DFT results

At the DFT (r2SCAN) level, NaScSn2O6 in R3 shows a theoretical minimum direct band gap of 3.115 eV.
According to MGGAC, Bi2 S4 Zn1 in P-3m1, No. 164 has a directional harmonic mean hole mass ⟨1/m_h*⟩⁻¹ of 5.927 mₑ.
According to DFT-PBEsol, Ta3Pd2 in I4/mmm has an electronic DOS in a window of about ±0.2 eV centered on the Fermi energy of 0.681 states/eV per atom.
According to MS0, Pt2 Te1 in P63/mmc, No. 194 has an electronic DOS in a window of about ±0.2 eV centered on the Fermi energy of 0.429 states/eV per atom.
According to DFT (r2SCAN), As2 Ba1 Ge1 Sr1 in P21, No. 4 (under biaxial strain of -0.75% in the (001) plane) has an electron effective mass m* of 0.51 mₑ.
At the hybrid DFT (HSE06) level, Au1 Li1 O4 Sr2 in P4/mmm, No. 123 shows an electron effective mass m* of 0.94 mₑ.
At the SevenNet-0 (machine-learned potential) level, MoFeIr2 in Pmmm (on the lattice of CrFeIr2) shows an arithmetic mean of the Voigt and Reuss shear moduli of 93.45 GPa, a VRH Young's modulus of 257.5 GPa, a polycrystalline Poisson's ratio ν (Hill average) of 0.378, a longitudinal wave speed c_L in a polycrystal of 5.309 km s⁻¹, a shear sound speed (polycrystalline) of 2.351 km s⁻¹ and a θ_D from elastic constants of 334.6 K.
According to SevenNet-0 (machine-learned potential), Cs5 K1 Sb2 in P-6m2, No. 187 has an atomic volume of 55 Å^3/atom.